Q: What does HSEsol give for the Ba$_{2}$TbSbO$_{6}$ (110) surface (Fm-3m, no. 225) (8.9 Å thick film)?
A: The largest local magnetic moment (spin contribution) is 5.873 μ_B.

Task: estimate the HSE06 hybrid DFT result for the V$_{\mathrm{F}}$ (q = 0) defect in CsHgBiF$_{6}$ (P312, no. 149) (calculated in a cell of 27 atoms) (remark: doubtful: the result may have an error that comes from the set-up or the analysis).
Answer: largest local magnetic moment (spin contribution) 0.244 μ_B

Q: What does DFT (PBEsol) give for Cs$_{3}$MnI$_{5}$ (I4/mcm, no. 140)?
A: The largest local magnetic moment (spin contribution) is 4.309 μ_B.

Q: What does r2SCAN meta-GGA give for a nanosheet of GdSI?
A: The largest local magnetic moment (spin contribution) is 6.999 μ_B.